compound  system  method  remark  layer-resolved out-of-plane cation–anion polar shift (cation layer 2) [Å]  layer-resolved out-of-plane cation–anion polar shift (cation layer 3) [Å]  layer-resolved out-of-plane cation–anion polar shift (cation layer 4) [Å]  layer-resolved out-of-plane cation–anion polar shift (cation layer 5) [Å]  layer-resolved out-of-plane cation–anion polar shift (cation layer 6) [Å]  layer-resolved out-of-plane cation–anion polar shift (cation layer 7) [Å]
a shorted capacitor of polar (Pca21) Hf0.5Zr0.5O2 (001) between Mo(110) electrodes  8 cation planes thick, ordered alloy, bcc Mo strained to fit the film, abrupt single-domain model, polarization counted from cubic fluorite, with 1/2 O removed and 1/2 F added for each outermost cation at its top interface, polarized away from the top interface, planes counted from the interface that the polarization points away from  r2SCAN+rVV10  not checked against measurements  0.27  0.29  0.29  0.29  0.29  0.29